Computed values

## polar o-phase (Pca21) Hf0.5Zr0.5O2 (111) film with 5 layers of metal ions and vacuum on both sides, polar axis c, Hf and Zr in alternate planes, with 4 HF taken up on each face per 45 Å² cell
r²SCAN+rVV10 results
remark: not checked against measurements
mean bond distance from O to its 4 nearest-neighbor cations at the surface the polarization points away from: 2.18 angstrom
mean Bader charge q_B of oxygen with 4 cation neighbours at the negatively polarised face: -1.34 e
mean Bader charge of H2O bound to no cations (at the polarization's negative face): 0.06 e
mean bond distance of H2O with 1 neighboring cation at the surface with negative polarization charge: 2.14 angstrom
Bader charge averaged over H2O species bonded to 1 cation at the surface with negative bound charge: 0.04 e